Computed values

PBE predicts that gamma′-AlNi3 (Pm-3m) has a formation energy of -0.43 eV per atom. Experiment gives it a formation enthalpy of -36.6 kcal/mol, or -0.397 eV/atom (L1_2).